Simulation summary

At the PBEsol level, Pt$_{6}$MnTa (P4/mmm, #123) shows an elastic stiffness coefficient c$_{11}$ of 434.9 GPa, an elastic stiffness coefficient c$_{12}$ of 149.0 GPa, an elastic stiffness coefficient c$_{13}$ of 212.5 GPa, an elastic stiffness coefficient c$_{33}$ of 384.8 GPa, an elastic stiffness coefficient c$_{44}$ of 148.5 GPa and a Poisson's ratio (Voigt–Reuss–Hill average) of 0.312.
At the PBEsol level, RbBrF$_{6}$ (R$\bar{3}$m, #166) (same cell size and shape as CsBrF$_{6}$) shows an elastic stiffness coefficient c$_{11}$ of 11.51 GPa, an elastic stiffness coefficient c$_{12}$ of 4.97 GPa, an elastic stiffness coefficient c$_{13}$ of 2.37 GPa, an elastic stiffness coefficient c$_{33}$ of 17.27 GPa and an elastic stiffness coefficient c$_{44}$ of -0.89 GPa.
At the HSEsol level, Ta6C (P-31m) (remark: doubtful: the cell is unstable against strain in DFT) shows an elastic stiffness coefficient c$_{11}$ of -5026 GPa, an elastic stiffness coefficient c$_{12}$ of 5554 GPa, an elastic stiffness coefficient c$_{13}$ of 159.1 GPa, an elastic stiffness coefficient c$_{33}$ of 386.6 GPa and an elastic stiffness coefficient c$_{44}$ of -731.9 GPa.
According to SevenNet-0 (machine-learned potential), LaLuO3 (P3m1) has an elastic stiffness coefficient c$_{11}$ of 182.7 GPa, an elastic stiffness coefficient c$_{12}$ of 151.7 GPa, an elastic stiffness coefficient c$_{13}$ of 75.49 GPa, an elastic stiffness coefficient c$_{33}$ of 144.0 GPa and an elastic stiffness coefficient c$_{44}$ of 54.05 GPa.
According to MACE-MPA-0 (machine-learned potential), AgPdTa (I4mm, #107) (remark: doubtful: the cell is unstable against strain in DFT) has an elastic stiffness coefficient c$_{11}$ of 189.9 GPa, an elastic stiffness coefficient c$_{12}$ of 203.7 GPa, an elastic stiffness coefficient c$_{13}$ of 137.5 GPa, an elastic stiffness coefficient c$_{33}$ of 342.0 GPa and an elastic stiffness coefficient c$_{44}$ of 88.32 GPa.
According to r2SCAN, LiLaNiSi (F-43m) (remark: doubtful: the cell is unstable against strain in DFT) has an elastic stiffness coefficient c$_{11}$ of 165.2 GPa, an elastic stiffness coefficient c$_{12}$ of 46.26 GPa and an elastic stiffness coefficient c$_{44}$ of -48.17 GPa.
According to PBEsol, ScGaO$_{3}$ (R3m, #160) (remark: doubtful: the cell is unstable against strain in DFT) has an elastic stiffness coefficient c$_{11}$ of 247.0 GPa, an elastic stiffness coefficient c$_{12}$ of 243.1 GPa, an elastic stiffness coefficient c$_{13}$ of 73.39 GPa, an elastic stiffness coefficient c$_{33}$ of 279.0 GPa and an elastic stiffness coefficient c$_{44}$ of 54.10 GPa.
According to PBEsol, LaP$_{2}$ (Fm$\bar{3}$m, #225) (remark: doubtful: the cell is unstable against strain in DFT) has an elastic stiffness coefficient c$_{11}$ of -20.45 GPa, an elastic stiffness coefficient c$_{12}$ of 100.3 GPa and an elastic stiffness coefficient c$_{44}$ of 23.23 GPa.
At the r²SCAN+D3(BJ) level, CClN (I4mm, #107) shows an elastic stiffness coefficient c$_{11}$ of 4.95 GPa, an elastic stiffness coefficient c$_{12}$ of 6.56 GPa, an elastic stiffness coefficient c$_{13}$ of 0.68 GPa, an elastic stiffness coefficient c$_{33}$ of 51.13 GPa and an elastic stiffness coefficient c$_{44}$ of -1.33 GPa.
According to LDA, AgRbSiH$_{6}$ (P312, #149) (remark: doubtful: the cell is unstable against strain in DFT) has an elastic stiffness coefficient c$_{11}$ of 49.35 GPa, an elastic stiffness coefficient c$_{12}$ of 50.17 GPa, an elastic stiffness coefficient c$_{13}$ of 20.12 GPa, an elastic stiffness coefficient c$_{33}$ of 39.84 GPa and an elastic stiffness coefficient c$_{44}$ of 3.65 GPa.
At the MACE-MPA-0 (machine-learned potential) level, Ta$_{2}$AlYO$_{8}$ (I$\bar{4}$, #82) shows an elastic stiffness coefficient c$_{11}$ of 380.8 GPa, an elastic stiffness coefficient c$_{12}$ of 148.3 GPa, an elastic stiffness coefficient c$_{13}$ of 101.4 GPa, an elastic stiffness coefficient c$_{33}$ of 191.0 GPa and an elastic stiffness coefficient c$_{44}$ of 3.77 GPa.
According to SevenNet-0 (machine-learned potential), Ru$_{2}$MnSb (Fm$\bar{3}$m, #225) has an elastic stiffness coefficient c$_{11}$ of 233.5 GPa, an elastic stiffness coefficient c$_{12}$ of 187.6 GPa and an elastic stiffness coefficient c$_{44}$ of -11.34 GPa.
At the PET-OMat-S (machine-learned potential) level, WTiGe (P4/nmm, #129) shows an elastic stiffness coefficient c$_{11}$ of 183.4 GPa, an elastic stiffness coefficient c$_{12}$ of 215.4 GPa, an elastic stiffness coefficient c$_{13}$ of 99.62 GPa, an elastic stiffness coefficient c$_{33}$ of 324.0 GPa and an elastic stiffness coefficient c$_{44}$ of 35.84 GPa.
According to PET-MAD-S 1.6 (machine-learned potential), PtSrO$_{3}$ (P6$_{3}$/mmc, #194) (remark: doubtful: the cell is unstable against strain in DFT) has an elastic stiffness coefficient c$_{11}$ of 157.2 GPa, an elastic stiffness coefficient c$_{12}$ of 50.84 GPa, an elastic stiffness coefficient c$_{13}$ of 40.13 GPa, an elastic stiffness coefficient c$_{33}$ of 275.9 GPa and an elastic stiffness coefficient c$_{44}$ of -29.82 GPa.
At the PBEsol level, SnZrHf$_{2}$O$_{8}$ (I$\bar{4}$2m, #121) (remark: doubtful: the cell is unstable against strain in DFT) shows an elastic stiffness coefficient c$_{11}$ of 444.8 GPa, an elastic stiffness coefficient c$_{12}$ of 143.1 GPa, an elastic stiffness coefficient c$_{13}$ of 88.13 GPa, an elastic stiffness coefficient c$_{33}$ of 317.6 GPa and an elastic stiffness coefficient c$_{44}$ of 28.67 GPa.
At the PBEsol level, Lu$_{2}$Sr$_{2}$O$_{5}$ (P4/mmm, #123) (remark: doubtful: the cell is unstable against strain in DFT) shows an elastic stiffness coefficient c$_{11}$ of 147.5 GPa, an elastic stiffness coefficient c$_{12}$ of 163.8 GPa, an elastic stiffness coefficient c$_{13}$ of 64.61 GPa, an elastic stiffness coefficient c$_{33}$ of 135.7 GPa and an elastic stiffness coefficient c$_{44}$ of 32.71 GPa.
At the PET-OMat-S (machine-learned potential) level, Cu$_{3}$Nb$_{2}$ (I4/mmm, #139) shows an elastic stiffness coefficient c$_{11}$ of 140.9 GPa, an elastic stiffness coefficient c$_{12}$ of 179.4 GPa, an elastic stiffness coefficient c$_{13}$ of 142.4 GPa, an elastic stiffness coefficient c$_{33}$ of 202.8 GPa and an elastic stiffness coefficient c$_{44}$ of 67.13 GPa.
At the LDA level, TlBa$_{2}$SbO$_{6}$ (R$\bar{3}$, #148) (remark: doubtful: the cell is unstable against strain in DFT) shows an elastic stiffness coefficient c$_{11}$ of 137.9 GPa, an elastic stiffness coefficient c$_{12}$ of 177.5 GPa, an elastic stiffness coefficient c$_{13}$ of 90.59 GPa, an elastic stiffness coefficient c$_{33}$ of 209.9 GPa and an elastic stiffness coefficient c$_{44}$ of -6.16 GPa.
According to BEEF-vdW, KLaCl4 (P4/mmm) (on the lattice of KLaBr4) has an elastic stiffness coefficient c$_{11}$ of 30.75 GPa, an elastic stiffness coefficient c$_{12}$ of 14.95 GPa, an elastic stiffness coefficient c$_{13}$ of 0.78 GPa, an elastic stiffness coefficient c$_{33}$ of 21.30 GPa and an elastic stiffness coefficient c$_{44}$ of -15.85 GPa.
According to MACE-MPA-0 (machine-learned potential), WTi$_{5}$ (P6/mmm, #191) has an elastic stiffness coefficient c$_{11}$ of 201.6 GPa, an elastic stiffness coefficient c$_{12}$ of 121.4 GPa, an elastic stiffness coefficient c$_{13}$ of 93.64 GPa, an elastic stiffness coefficient c$_{33}$ of 205.7 GPa and an elastic stiffness coefficient c$_{44}$ of -47.58 GPa.
At the PBEsol level, W$_{2}$Ni$_{2}$Si$_{3}$Ge (P4mm, #99) (remark: doubtful: the cell is unstable against strain in DFT) shows an elastic stiffness coefficient c$_{11}$ of 192.5 GPa, an elastic stiffness coefficient c$_{12}$ of 212.9 GPa, an elastic stiffness coefficient c$_{13}$ of 182.7 GPa, an elastic stiffness coefficient c$_{33}$ of 280.9 GPa and an elastic stiffness coefficient c$_{44}$ of 40.03 GPa.
According to PET-OMAD-S (machine-learned potential), LaCuP (P63/mmc) (on the lattice of LaPdP) has an elastic stiffness coefficient c$_{11}$ of 121.5 GPa, an elastic stiffness coefficient c$_{12}$ of 33.43 GPa, an elastic stiffness coefficient c$_{13}$ of 83.45 GPa, an elastic stiffness coefficient c$_{33}$ of 71.61 GPa and an elastic stiffness coefficient c$_{44}$ of 47.01 GPa.
According to rigid-ion Morse (force field), Zn4SnSiO8 (P3m1) has an elastic stiffness coefficient c$_{11}$ of -1.02 GPa, an elastic stiffness coefficient c$_{12}$ of 192.7 GPa, an elastic stiffness coefficient c$_{13}$ of 60.68 GPa, an elastic stiffness coefficient c$_{33}$ of 269.6 GPa and an elastic stiffness coefficient c$_{44}$ of -15.79 GPa.
At the PET-MAD-S 1.6 (machine-learned potential) level, TaRu2 (P6422) shows an elastic stiffness coefficient c$_{11}$ of 299.7 GPa, an elastic stiffness coefficient c$_{12}$ of 185.3 GPa, an elastic stiffness coefficient c$_{13}$ of 158.9 GPa, an elastic stiffness coefficient c$_{33}$ of 451.4 GPa and an elastic stiffness coefficient c$_{44}$ of -141.3 GPa.